{"compound": "CO2-III", "space_group": "Cmce", "system": "at 6 GPa", "method": "PBEsol+D3", "calculated band gap [eV]": 5.78}